First-principles data

r2SCAN gives Sr2Cu3Ge5 (Ibam) a states at the Fermi level per eV per atom of its element (Sr 4d) of 0.20, a states at the Fermi level per eV per atom of its element (Cu 3d) of 0.10, a states at the Fermi level per eV per atom of its element (Ge 4s) of 0.038 and a states at the Fermi level per eV per atom of its element (Ge 4p) of 0.32.

r2SCAN predicts that Hf6CuC4 (Cmcm) has a states at the Fermi level per eV per atom of its element (Hf 5d) of 0.40, a states at the Fermi level per eV per atom of its element (Cu 3d) of 0.13 and a states at the Fermi level per eV per atom of its element (C 2p) of 0.092.

r2SCAN gives LaCu2P2 (P-3m1) a states at the Fermi level per eV per atom of its element (La 5d) of 0.41, a states at the Fermi level per eV per atom of its element (La 4f) of 0.13, a states at the Fermi level per eV per atom of its element (Cu 3d) of 0.38 and a states at the Fermi level per eV per atom of its element (P 3p) of 0.72.

r2SCAN predicts that Ga9Ir2Sr3 (Immm) has a states at the Fermi level per eV per atom of its element (Sr 4d) of 0.27, a states at the Fermi level per eV per atom of its element (Ir 5d) of 0.40, a states at the Fermi level per eV per atom of its element (Ga 4s) of 0.033 and a states at the Fermi level per eV per atom of its element (Ga 4p) of 0.23.